Calculated properties

r2SCAN on HSE06 geometries run on diamond cubic Si (space group Fd-3m), C on Si's site next to interstitial C, charge -1, spin 1/2, about C2v symmetry, nucleus: Si with 4 Si at 2.34 to 2.36 Å, 3.43 Å from the atom with the most spin, mean of 4 alike (remark: the isotropic part lacks core polarization) finished: Si-29 contact hyperfine constant = -33.3 MHz, anisotropic ²⁹Si hyperfine constant b (A∥ = a + 2b) = -3.29 MHz
LAK on r2SCAN geometries run on amorphous In-Ga-Zn-O (In:Ga:Zn = 2:3:1), Ga atom (neighbours O at 1.88, 1.89 and 1.90 Å; nearest metal Ga at 3.02 Å; 2.08 Å from the defect) with the most spin in its sphere at an O vacancy holding two H (charge +1; as H2; the missing O was bonded to 1 In, 2 Ga and 1 Zn; nearest metals Ga at 2.1 Å, Ga at 2.3 Å, In at 2.4 Å, Zn at 2.8 Å and Ga at 3.4 Å) (remark: not checked against measurements; a learned potential made the glass; the isotropic part lacks core polarization; this form is never the stable one in HSE06) finished: isotropic hyperfine parameter for ⁶⁹Ga = 2573 MHz, smallest-magnitude ⁶⁹Ga A-tensor principal value = 2500 MHz, intermediate-magnitude principal component of the gallium-69 hyperfine interaction = 2501 MHz, largest-magnitude principal value of the ⁶⁹Ga hyperfine tensor = 2719 MHz
PBEsol ΔSCF on r2SCAN+rVV10 geometries run on bare Ru(0001), C atom (bonded to 3 H and C; one of 3 alike) of intact adsorbed GaEt3, coverage 0.99 per nm² (remark: its lab check passed, but had no case like this; at best metastable, as a reacted form is lower) finished: binding energy of the C 1s photoemission line (zero at the Fermi level, calibrated using one measured line) = 284.36 eV
DFT-HSE06 run on O vacancy with two H inside, in amorphous InGaZnO (cation ratio In:Ga:Zn = 4:2:3), mean across sites (remark: a learned potential made the glass; not checked against measurements) finished: reaction energy per H atom for vacancy filling by H2 gas (negative if favourable), vacancy charge 0 empty and 0 filled, E_F at the conduction band minimum = 0.25 eV, reaction energy per H atom for vacancy filling by H2 gas (negative if favourable), vacancy charge +2 empty and 0 filled, E_F at the conduction band minimum = 0.37 eV
r2SCAN ΔSCF on r2SCAN+rVV10 geometries run on bare NiAl(110), Si atom (bonded to 2 F, and to 2 Ni of the surface) of intact adsorbed SiF2, coverage 1.08 per nm² (remark: its lab check passed, but had no case like this) finished: binding energy of the Si 2p3/2 photoemission line (zero at the Fermi level, calibrated using one measured line) = 100.92 eV
r2SCAN+rVV10 run on tetragonal (P4mm) BaTiO3(001) sandwiched between short-circuited Pt(001) electrodes, 25 cation planes thick, ending in TiO2, fcc Pt strained to fit the film, abrupt single-domain model, planes counted from the interface that the polarization points away from (remark: not checked against measurements) finished: layer-resolved density of states at E_F for cation layer 25 = 0.18 per eV per cation
HSE06 on r2SCAN+rVV10 geometries run on a free-standing (011) film of 3 cation layers cut from monoclinic (P21/c) HfO2, bare (remark: not checked against measurements) finished: surface energy σ (mean of both faces) = 1.70 J/m2, energy with respect to the bulk monoclinic (P21/c) phase = 1319.3 meV per cation, magnitude of the vacuum potential step across the slab = 0.70 eV
DFT-HSE06 run on alpha-Al2O3 (space group R-3c), interstitial Cu, in its lowest form at each charge (remark: the supercell may bias an open shell's anisotropy; not checked against measurements) finished: (+3/+2) charge transition level above the VBM at -1.5% hydrostatic volume change = 0.715 eV, (+3/+2) charge transition level above the VBM at +1.5% hydrostatic volume change = 0.828 eV, thermodynamic transition level ε(+3/+2) relative to the valence band maximum under -2% biaxial strain in the (001) plane = 0.646 eV, thermodynamic transition level ε(+3/+2) relative to the valence band maximum under +2% biaxial strain in the (001) plane = 0.680 eV, Fermi level above E_V at which the stable charge state changes between +3 and +2, for the lowest-energy defect orientation at -1% strain under uniaxial stress along [100] = 0.729 eV, Fermi level above E_V at which the stable charge state changes between +3 and +2, for the lowest-energy defect orientation at +1% strain under uniaxial stress along [100] = 0.725 eV
B2GP-PLYP-D3(BJ)//ωB97X-D3(BJ) run on electron-induced dipolar dissociation of gaseous W(O)H2 into H⁻ and W(O)H⁺ (remark: not checked against measurements) finished: thermodynamic energy threshold E_thr at 0 K = 10.53 eV
r2SCAN-D4/SMD//B3LYP-D4 run on aqueous cleavage of the Si-Si bond of SiH3-SiH3 (a cluster model of silicon) by OH⁻ with N(CH3)4⁺, 3 additional explicit water molecules, 1 M preassociated etchant, associative pathway (remark: this method missed its lab check; the change with temperature is unreliable) finished: base-10 logarithm of the per-bond Eyring rate in s⁻¹ at 80 °C and a pre-associated etchant concentration of 1 mol L⁻¹ = 4.9
RPBE ΔSCF on r2SCAN+rVV10 geometries run on Si-terminated bare CoSi2(111) surface (outermost trilayer Si-Co-Si), surface Si atom (bonded to H, 3 Co and 3 Si; level with the adsorbate-free surface's top heavy atom) beside reacted SiHMe3 (split into C3H9Si (on Co) and H (on Co and Si)), adsorption density 0.91 nm⁻² (remark: its lab check passed, but had no case like this; other products may be lower) finished: binding energy of the Si 2p3/2 photoemission line (zero at the Fermi level, calibrated using one measured line) = 99.17 eV, Si 2p3/2 CLS relative to the substrate component = -0.33 eV
transition-state theory on optB88-vdW//r2SCAN+rVV10 run on amorphous Si3N4 surface with 4.3 F atoms and 4.3 NH groups per nm², reaction N-H* + MoF6 → N-MoF5* + HF, 1.16 nm² surface unit cell, gas-phase pressure of 10 Pa (remark: r2SCAN+rVV10 missed its lab check on sticking probabilities; its edge-sharing tetrahedra may be unusually reactive; one patch of a glass that a learned potential made; the slab has a lower form; with estimated vibrations) finished: Arrhenius activation energy for reaction from the adsorbed state (250 °C) = 0.87 eV, base-10 logarithm of the unimolecular rate constant from the adsorbed state in s⁻¹ at 250 °C = 5.1, log10(k_−1/s⁻¹) for the reverse step at 250 °C = 3.8, log10 of the probability of reaction per gas-surface collision at 250 °C = -9.1
DFT-HSE06 run on a Si vacancy near the interface of SiO2 on Si0.75Ge0.25(001) strained to Si, 2.0 Å into the Si0.75Ge0.25 from interface 2, at a site bonded to 4 Si (remark: one site in one model; the carrier is trapped on other atoms nearby) finished: net spin magnetic moment in charge state +1 = 1 μ_B, closest Si–Si distance across the vacancy at charge +1 = 2.32 Å, largest atomic Hirshfeld spin population, on Si, charge state +1 = 0.45 μ_B
LDA on r2SCAN geometries run on GaAs (space group P63mc, hexagonal), four-layer cubic inclusion on (0001), upper and lower faces combined finished: electron potential-energy step across the fault, towards the cation face = 0.012 eV
transition-state theory with Eckart tunneling on PBE0-D3(BJ)//ωB97X-D3(BJ) run on gas-phase CH4 oxidative addition at the iridium center of [Ir(acac)(CO)] affording [IrH(acac)(CH3)(CO)], acac: acetylacetonate (remark: the same calculation in ωB97M-V missed its lab check on rates; in ωB97M-V at 300 °C it's limited by collisions, so only an upper bound; overstated, as the saddle lies below the reactants; may be far slower at low pressure) finished: log10 of the high-pressure-limit rate constant (cm³ molecule⁻¹ s⁻¹) at 100 °C = -9.2, log10 of the high-pressure-limit rate constant (cm³ molecule⁻¹ s⁻¹) at 200 °C = -9.2, log10 of the high-pressure-limit rate constant (cm³ molecule⁻¹ s⁻¹) at 300 °C = -9.2, log10 of the high-pressure-limit rate constant (cm³ molecule⁻¹ s⁻¹) at 400 °C = -9.1
vdW-DF2 run on phenol adsorbed on bare W(110), molecularly adsorbed at 0.88 per nm² (remark: the same calculation in r2SCAN+rVV10 missed its lab check) finished: adsorption energy (negative if bound) = -0.83 eV
HSE06 ΔSCF on r2SCAN+rVV10 geometries run on hydroxylated anatase TiO2(001) slab with 4.7 terminally bound OH per nm² of surface, N atom (in C4H12N2Ti; bonded to 2 C and Ti, and to Ti of the surface) of the adsorbed product of the step O-H* + O-Ti(NMe2)3* → (O)2Ti(NMe2)2* + HNMe2 (earlier: Ti(NMe2)4 binds at O-H and loses NMe2 as HNMe2), adsorption density 0.78 nm⁻² (remark: not checked against measurements; the real surface's full reconstruction is left out; the product may have lower forms) finished: N 1s core-level shift with respect to N bound to 2 C and Ti in gaseous Ti(NMe2)4 = 0.91 eV
ωB97M-V//ωB97X-D3(BJ) run on gas-phase dissociative ionization e⁻ + As(vinyl)3 → As(vinyl)2 + C2H3⁺ + 2 e⁻ (remark: not checked against measurements) finished: thermodynamic energy threshold E_thr at 0 K = 11.31 eV
ωB97X-D3(BJ) run on gaseous Ni(CO)2(NH3)⁺, doublet, cation of: amminedicarbonylnickel finished: distance from the Ni centre to the nearest ligand C atom = 1.917 Å, largest Ni–C separation between centre and ligand = 1.939 Å, interatomic distance d(Ni-N) = 2.017 Å, angle between two Ni–C bonds = 101 degrees, θ_min(C–Ni–N) = 108 degrees, maximum C–Ni–N valence angle = 151 degrees
RPBE//rev-vdW-DF2 run on loss of one H atom from adsorbed CH2OH to the Mo(110) surface, leaving HCHO* and H* finished: transition-state energy relative to the adsorbed reactant = 0.65 eV
rev-vdW-DF2 run on WCl adsorbed on Si-terminated tetragonal WSi2(112) finished: sum of net atomic Bader charges over the adsorbate = -0.04 e, ΔΦ (after minus before adsorption) at one adsorbate per 1.24 nm² = 0.19 eV, maximum harmonic vibrational wavenumber of the adsorbate = 369 1/cm
HSE06 on r2SCAN geometries run on InN (space group P63mc), inversion domain boundary of the type IDB* on (10-10), under 2% compressive biaxial strain in the plane, repeated every 32 Å (remark: not checked against measurements; a shift away from the gap comes only from the repetition) finished: computed BGN = -0.005 eV, ΔE_VBM (E_VBM minus that of the perfect crystal) = 0.005 eV, conduction band offset relative to the perfect crystal (positive upward) = 0.011 eV
RPBE run on a 5-atom Rh cluster on bare cubic TaN(100), distorted, lowest form found, unreacted with the surface (remark: the same calculation in r2SCAN+rVV10 missed its lab check; a larger cell may hold a lower, longer shape; rests on an intact structure that is metastable against reacting with the surface; a soft, vacancy-free slab, unlike the real crystal) finished: binding energy per atom relative to isolated adatoms (positive = bound) = 0.49 eV, ΔE for detaching one adatom to infinite separation on the surface = 0.84 eV, per-atom energy with the bulk metal as zero = 0.65 eV, binding energy per atom relative to free atoms (positive = bound) = 4.34 eV
optB88-vdW//r2SCAN+rVV10 run on clean (100) surface of TiN, reaction MoCl5 → MoCl4* + Cl* at a full inhibitor layer of trimethoxy(phenyl)silane (bound by SiPh(OMe)3 → SiC8H11O2* + CH3O*; 1.1 per nm²), less one molecule per cell,, slab cell with a surface area of 1.78 nm² (remark: not checked against measurements) finished: energy of the transition state with respect to the separated reactants = -5.74 eV, barrier height measured from the adsorbed state = 0.74 eV, ΔE_TS, inhibited minus uninhibited surface, each at its best site = -0.68 eV, ΔE_rxn (separated reactants → adsorbed products) = -6.75 eV
PBEsol + Boltzmann transport with a constant mean free path run on MgNi2P (space group Pnma), r2SCAN structure, axes c < b < a (remark: the same calculation in r2SCAN missed its lab check; a component's sign depends on the scattering that is assumed; so anisotropic that a polycrystal's value can lie far from the mean) finished: ordinary low-field Hall coefficient R_H for B ∥ a at 295 K (negative for electrons) = 1.69 ×10⁻¹⁰ m³/C, low-field Hall coefficient R_0 for H ∥ b at T = 295 K = 1.83 ×10⁻¹⁰ m³/C, low-field ordinary Hall coeff. (295 K, B ∥ c, n-type negative) = -2.45 ×10⁻¹⁰ m³/C, ordinary Hall coefficient R_0 in the weak-field limit at 295 K, averaged over directions (negative for electron-like carriers) = 0.358 ×10⁻¹⁰ m³/C
RPBE//rev-vdW-DF2 run on reaction 4 Ru(acac)3(g) + 26 Al(CH3)2Cl(g) + 12 H2(g) → Ru4Al13(s) + 13 Al(CH3)Cl2(g) + 6 CH3CCC(CH3)O(g) + 6 CH3CHO(g) + 6 CH3CCH(g) + 39 CH3(g) + 12 H2O(g), acac: acetylacetonate (remark: this method missed its lab check, putting depositions too far uphill) finished: reaction energy without zero-point or thermal corrections = 72.37 eV, reaction Gibbs energy at 200 °C with all gaseous species at partial pressures of 1 bar = 39.36 eV, reaction Gibbs energy at 300 °C with all gaseous species at partial pressures of 1 bar = 33.12 eV, reaction Gibbs energy at 400 °C with all gaseous species at partial pressures of 1 bar = 26.97 eV
LAK + Boltzmann transport with a constant mean free path run on KHgAs (space group P63/mmc, hexagonal), geometry optimized at the r²SCAN level (remark: the same calculation in r2SCAN missed its lab check; without dispersion, so weakly bound layers or chains may lie too far apart; its Fermi surface is small, so slight doping could change this greatly; it has a gap, or nearly one, in some functional, so may be no metal; the mean Hall coefficient's sign depends on the scattering that is assumed; may not be converged; so anisotropic that a polycrystal's value can lie far from the mean) finished: ordinary low-field Hall coefficient R_H for B ∥ a at 295 K (negative for electrons) = 559 ×10⁻¹⁰ m³/C, low-field ordinary Hall coeff. (295 K, B ∥ c, n-type negative) = -568 ×10⁻¹⁰ m³/C, ordinary Hall coefficient R_0 in the weak-field limit at 295 K, averaged over directions (negative for electron-like carriers) = 183 ×10⁻¹⁰ m³/C
DFT-r2SCAN run on amorphous InGaZnO4 (cooled at 3 K/ps), O atom (bonded to 2 Ga and 1 Zn; 3.70 Å from the defect) at interstitial H (charge +1; as a hydroxyl; nearest metals Ga at 2.4 Å, In at 2.6 Å, Zn at 2.7 Å, Zn at 2.7 Å and Ga at 2.9 Å) (remark: such values missed their lab check; a learned potential made the glass) finished: NQCC C_Q for ¹⁷O = 5.97 MHz, quadrupolar asymmetry = 0.42
ωB97M-V/SMD//B3LYP-D4 run on Ge–Si bond oxidation in Ge(OH)2F-SiH3 (SiGe cluster model) by aqueous H2O2, 3 additional explicit water molecules, 1 M etchant, stepwise oxidation (remark: this method missed its lab check; ωB97M-V's barriers for Ge and SiGe are far above those from measured etch rates) finished: activation free energy at 25 °C (largest rise from the reactants or any earlier minimum) = 95.5 kJ mol⁻¹, log10 of the reaction rate per bond in 1/s from the Eyring equation at 25 °C with 1 M etchant = -3.9, log k_2 (Eyring, per bond, k_2 in M⁻¹ s⁻¹, 25 °C, infinite dilution) = 3.2
r2SCAN+rVV10 run on Hf0.5Zr0.5O2:Lu (6.25 cat%) in the monoclinic P21/c phase with compensating V_O on 1.56% of sites, lattice-matched to the polar phase's (001) plane under 0% biaxial strain, own minimum-energy orientation, cation disorder from a single Hf15Zr15Lu2O63 SQS finished: average Bader charge per Lu atom = 2.20 e, average Bader charge per Hf atom = 2.72 e, average Bader charge per Zr atom = 2.68 e, average Bader charge per O atom = -1.35 e
ωB97M-V/SMD//B3LYP-D4 run on intermediate in the aqueous cleavage of the Si-F bond of Si(SiH3)3-F (a cluster model of silicon after a halogen's etch) by water, 3 further explicit waters, in pure water, associative path; at this point: adduct finished: WBI of the Si–F bond to the leaving group = 0.38, net atomic charge of the silicon centre from intrinsic atomic orbitals = 0.60 e, net atomic charge of the leaving F from IAO population analysis = -0.69 e, WBI of the newly formed Si–O bond = 0.42
HSE06 ΔSCF on r2SCAN geometries run on amorphous In-Ga oxide (In:Ga = 1:1), In atom (neighbours O at 2.11, 2.19, 2.22, 2.26, 2.28 and 2.44 Å; nearest metal Ga at 3.13 Å), defect-free, quenched sample 4 (remark: not checked against measurements; a learned potential made the glass) finished: In 3d core-level binding energy shift relative to the In average in the defect-free film = 0.51 eV